Computed values

1. cleavage of the Ta–O bond by aqueous F⁻ in the TaO(OH)2-OTaO(OH)2 cluster model of Ta2O5, 3 further explicit waters, etchant at 1 mol/L, a path on which the metal first binds the new group: ωB97M-V/SMD//B3LYP-D4 (remark: this method missed its lab check; includes the metal's uptake of water; the metal may hold too few waters; forms with a further bridge, which can be much lower, were left out) electronic energy of the intermediate (bond intact, new non-water ligand on the metal) relative to separated reactants -205.1 kJ mol⁻¹, electronic energy change from the isolated reactants to transition state 2 (Ta-O bond dissociation) -145.6 kJ mol⁻¹